compound, space group, case, theory, remark, E_vac − E_VBM [eV]
CsHClF(0 1 0) slab, "Ima2, orthorhombic", 10.3 Å thick, LAK, -, 7.1
Sn2Pt2Se3S5, -, sheet, DFT (PBE), doubtful, 5.7